Calculated properties

CsYHgF$_{6}$ (P312) (+1% [0001] uniaxial strain) was studied in GLLB-SC, where its calculated band gap equals 6.6 eV.

ordered Hg$_{0.2}$Cd$_{0.8}$Se$_{0.2}$Te$_{0.8}$ (R3m) ((0001) plane strained biaxially by +1.5%, remaining dimensions unchanged) was studied in r2SCAN+rVV10+SOC (remark: doubtful: the gap is so narrow that the bands may be crossed or inverted), where its calculated band gap equals 0.1 eV.

Within HSE06 hybrid DFT, CaBiAsO$_{6}$ (P312) ((11$\bar{2}$0)-plane biaxial strain: -0.5%) is found to have a calculated band gap of 3.3 eV.

Within HSE06 hybrid DFT, rhombohedral BaTiO3 (R3m) (+2.25% uniaxial strain along [11-20]) is found to have a calculated band gap of 3.8 eV. As measured, unstrained BaTiO3 (P4mm) has a band gap of 3.25 eV.

Within DFT (PBEsol), Heusler ZrAu$_{2}$In (Fm$\bar{3}$m) is found to have a calculated band gap of 0.0 eV.

Zn5SeTe4 (I-4m2) was studied in DFT (PBEsol), where its calculated band gap equals 1.1 eV.

ordered Ga$_{0.75}$Al$_{0.25}$P$_{0.5}$As$_{0.5}$ (P3m1) (+1.6% [1$\bar{1}$00] uniaxial strain) was studied in r2SCAN+D3(BJ)-ATM, where its calculated band gap equals 1.3 eV.

Mn$_{2}$Ge (P6$_{3}$/mmc) ((0001)-plane biaxial strain: -1%) was studied in OFR2, where its calculated band gap equals 0.0 eV.